Computed values

crystal; space group; method; energy of mixing from BaCaAg2Te2F2 and BaCaAg2S2F2 in the P4mm structure [meV/atom]
Ba2Ca2Ag4TeS3F4; I4mm; HSE06; 26.42